First-principles data

[HSE] SmScGe2O7 (C2) (remark: 4f levels left out): computed energy gap = 5.78 eV
[r²SCAN] Sc4MgRuGa2 (R-3m): 4p orbital population per Ga atom (occupied states) = 2.9, Ga 4p-band center vs. E_F (occupied states) = -2.38 eV
[r²SCAN] Pd4Zn2InSn (P4/mmm): In NQCC (absolute value) = 9.28 MHz, position of the highest-frequency peak in the indium NQR spectrum = 1.55 MHz, EFG tensor eigenvalue V_zz for Sn = 0.90 ×10²¹ V/m², asymmetry parameter η of the Sn EFG tensor = 0.00
[r²SCAN+rVV10] EuSnBr4 (R-3m): 5d orbital population per Eu atom (occupied states) = 1.2, 4f orbital population per Eu atom (occupied states) = 6.9, Eu 4f-band center vs. E_F (occupied states) = -0.14 eV, 5s orbital population per Sn atom (occupied states) = 2.0, Sn 5s-band center vs. E_F (occupied states) = -7.08 eV, 5p orbital population per Sn atom (occupied states) = 1.4